Simulation summary

[r2SCAN+rVV10] Ti5TaCo6 (space group Cmmm), (010) surface, 12.5 Å film (remark: doubtful): net spin moment = 0.32 μB/atom
[SOGGA] intermetallic MnFe2CoNi2 (space group P4/mmm): net spin moment = 1.26 μB/atom
[PBEsol] HfVO4 (hafnium vanadium oxide) (space group I41md): net spin moment = 0.17 μB/atom
[HSE06] Hf2ZrCo3 (space group P4/mmm), (110) surface, 8.8 Å film (remark: doubtful): net spin moment = 0.32 μB/atom
[mTASK] BaNd2CoO5 (barium neodymium cobalt oxide) (space group Immm): net spin moment = 1.00 μB/atom
[r2SCAN+D3(BJ)-ATM] 2H-vanadium diselenide: net spin moment = 0.33 μB/atom
[WC] cerium niobate (CeNbO4) (space group I41/a): net spin moment = 0.17 μB/atom
[BEEF-vdW] intermetallic Ti4TaCo5 (space group P4/mmm): net spin moment = 0.53 μB/atom